With r2SCAN+rVV10//rev-vdW-DF2, we obtain for adsorbed Al(CH₃CH(CH₂)CH₃)Cl on RuAl(110) with mixed Al/Ru termination (remark: the same calculation in rev-vdW-DF2 missed its lab check; the slab's lower magnetic state isn't used) an energy of formation from Al(s), CH₄(g), HCl(g) and H₂(g) of -0.58 eV. Calculations on amorphous In₂O₃ containing an O_i defect (at a site where it rests at charge 0 as a peroxide ion, with O bonded to In at 2.20 Å, In at 2.49 Å, In at 2.58 Å, In at 2.65 Å, and O bonded to In at 2.21 Å, In at 2.27 Å, In at 2.31 Å) with r2SCAN (remark: a learned potential made the glass; not checked against measurements, and a related check on crystals missed; one site in one model) yield a (−2/0) defect level above the top of the valence band of 0.55 eV.